Nb2W4Mo3 in P-3m1 | DFT-HSE06 | calculated VBM–CBM gap: 0.00 eV
monoclinic silver(I) carbonate, -1.5% (010) biaxial strain | DFT-HSE06 (remark: doubtful: it relaxed to a cell whose proportions differ from the given one's by over 8%) | calculated minimum direct band gap: 2.754 eV | strain energy per atom: 1.211 meV atom⁻¹ | mean biaxial stress (tension positive): -0.980 GPa
MgCN2 in P63/mmc, +0.75% shear strain between [1-100] and [11-20] | DFT-r2SCAN | average nearest-neighbor distance: 1.466 angstrom | minimum first-shell coordination distance d_min of C: 1.226 angstrom | maximum first-shell C–neighbour separation r_max: 1.226 angstrom
potassium sodium sulfide (KNaS) in #194 | DFT-PBEsol | electron effective mass: 0.27 mₑ
InAg2BS4 in #82, +2% (001) biaxial strain | DFT-HSE06 | calculated VBM–CBM gap: 2.19 eV
ordered Cd0.5Hg0.5PbS0.5Te1.5 in #6 | rSCAN | volume per atom: 37.1 A^3/atom
lutetium rhodium fluoride (LuRhF6) in #148 | DFT-PBEsol | elastic stiffness constant C33: 56.43 GPa | elastic stiffness constant C44: 37.07 GPa | longitudinal sound velocity v_l (polycrystalline): 2.759 km s⁻¹ | transverse wave speed c_T in a polycrystalline solid: 1.975 km s⁻¹ | Debye temperature from elastic wave velocities: 258.3 K
Hf-W-Pd compound Hf2WPd in #123, [110] axis strained uniaxially by +3% | DFT-r2SCAN (remark: without LO-TO splitting) | highest phonon wavenumber at q = 0 (without LO–TO splitting): 168 cm⁻¹